Simulation summary

Within r2SCAN+rVV10, the ligand transfer F* + BCl3 → Cl* + BFCl2, which hands Cl to a top Ga atom (originally bonded to 3 F and 2 O; already with 2 Cl in place of as many F) on β-Ga2O3(010) slab with a fluorinated surface holding 11.6 F per nm² (1.37 nm² cell) (remark: the ligand ends on another atom; the surface is metastable, as it has a lower form) is found to have a Cl-Ga distance in the product between the atoms that were meant to bond of 3.46 Å. Within r2SCAN+rVV10, the ligand transfer F* + AlCl(CH3)2 → Cl* + AlF(CH3)2, which hands Cl to a top Ga atom (originally bonded to 5 F) on (01-12) GaF3 at the fivefold site (2.01 nm² cell) (remark: the ligand ends on another atom) is found to have a Cl-Ga distance in the product between the atoms that were meant to bond of 3.86 Å.